DFT results

| compound | symmetry | case | functional | strain along the (0001) plane normal [%] |
|---|---|---|---|---|
| Ag4In | P-6m2 | +3.6% biaxial strain in the (0001) plane | PBEsol | -2.940 |
| ordered LiTa0.5Nb0.5O3 | R-3, #148 | +2% (0001) biaxial strain | PBEsol | -1.413 |
| GeBi2Sb2Te7 | P-3m1, #164 | -1% (0001) biaxial strain | rev-vdW-DF2 | 1.104 |
| NbWAl10 | P312, #149 | +0.75% (0001) biaxial strain | PBE | -0.391 |
| hcp La | - | -0.8% (0001) biaxial strain | r2SCAN | 0.498 |
| Fe2Co | R32, #155 | -0.75% (0001) biaxial strain | PBEsol | 0.400 |
| InAl2P3 | P3m1, #156 | -3.6% (0001) biaxial strain | PBEsol | 2.197 |
| BaAlSiH | P3m1, #156 | -0.5% (0001) biaxial strain | PBE | 0.367 |